DFT results

amorphous InGaZnO4 surface with 6.9 OH groups per nm², loss peak (mostly the Si-H stretch of SiH2 bonded to N and O) in the infrared difference spectrum (after less before, reacting groups only, field normal to the surface, 20 cm-1 line width) of the step O-H* + O-SiH2(NEt2)* → (O)2SiH2* + HNEt2 (earlier: SiH2(NEt2)2 binds at O-H and loses NEt2 as HNEt2), computational cell 1.2 nm² in area
functional: r2SCAN+rVV10
remark: not checked against measurements; one small patch, and a learned potential made the glass; the product may have lower forms
equivalent single-line IR intensity of the bleach (peak-height basis, per cell): 44 km/mol

alpha-cristobalite SiO2 (101) surface carrying 4.9 × 10¹⁴ single silanols/cm², loss peak (mostly the antisymmetric C-H stretch of CH3 bonded to Si) in the infrared difference spectrum (after less before, reacting groups only, field normal to the surface, 20 cm-1 line width) of the step O-SiMe3* + Si2Cl6 → O-Si(SiCl3)Cl2* + SiMe3Cl (earlier: SiMe3(NMe2) binds at O-H and loses NMe2 as HNMe2; SiCl3 = trichlorosilyl), computational cell 1.6 nm² in area
functional: r2SCAN+rVV10
remark: not checked against measurements; the product may have lower forms
equivalent single-line IR intensity of the bleach (peak-height basis, per cell): 16 km/mol